Calculated properties

1. Mg₃Zn₂O₅ (R3̄m, #166): PET-OMat-S (machine-learned potential) lowest optical phonon at the zone centre (negative if imaginary) 87.39 cm⁻¹, mean lattice thermal conductivity at 300 K 6.973 W/(m K), lattice thermal conductivity across the c axis at 300 K 8.073 W/(m K), lattice thermal conductivity along the c axis at 300 K 4.774 W/(m K), mean lattice thermal conductivity at 300 K with a single isotope of each element 7.122 W/(m K)
2. Si₅C (I4̄m2, #119): PBEsol volume 16.4 Å³ per atom
3. MgZn₂WAs₄ (I4̄2m, #121): rev-vdW-DF2 volume 24.5 Å³ per atom
4. La₃ScSe₄O₄ (C2, #5): MACE-MPA-0 (machine-learned potential) (remark: doubtful: the cell and its end members may not have kept one structure) energy of mixing from ScSeO and LaSeO in the Cmce structure 18.97 meV/atom